First-principles data

Crystal	System	Theory	Remark	Result
bare W(110) slab	reaction HfCp(NMe2)3 → C11H22HfN3* + H* (by C-H scission; HfCp(NMe2)3 = (cyclopentadienyl)tris(dimethylamido)hafnium) at a full inhibitor layer of HCOOH (bound by HCOOH → CHO2* + ½ H2; 7.4 per nm²), less one molecule per cell,, 10 Pa gas pressure, 1.48 nm² cell	transition-state theory on optB88-vdW//r2SCAN+rVV10	not checked against measurements; a product has no bond to the surface, and might desorb; with estimated vibrations	log10(k_−1/s⁻¹) for the reverse step at 250 °C 11.1
bare Mo(110) slab	reaction Ru(tmm)(CO)3 → Ru(tmm)(CO)3* (between the inhibitors; Ru(tmm)(CO)3 = tricarbonyl(trimethylenemethane)ruthenium) at a full inhibitor layer of (dimethylamino)trimethylsilane (bound by SiMe3(NMe2) → SiC5H14N* + ½ H2; 2.0 per nm²), 10 Pa gas pressure, 1.54 nm² cell	transition-state theory on optB88-vdW//r2SCAN+rVV10	not checked against measurements; from a constrained structure, not a true saddle; the inhibitors move aside, over an unknown barrier; the top may be a constrained point on the way into the layer; with estimated vibrations	log10(k_−1/s⁻¹) for the reverse step at 250 °C -28.7; log10 of the reaction probability at 250 °C -7.9
clean (100)-oriented TiN surface	reaction Mo(NMe2)4 → C8H23MoN4* + H* (by C-H scission, on the surface's metal atoms; Mo(NMe2)4 = tetrakis(dimethylamido)molybdenum) at a full inhibitor layer of aniline (bound by aniline → C6H6N* + ½ H2; 4.5 per nm²), less one molecule per cell,, 10 Pa gas pressure, 1.78 nm² cell	transition-state theory on rev-vdW-DF2//r2SCAN+rVV10	not checked against measurements; from a constrained structure, not a true saddle; other bonds change too; with estimated vibrations	log10(k_−1/s⁻¹) for the reverse step at 250 °C 8.2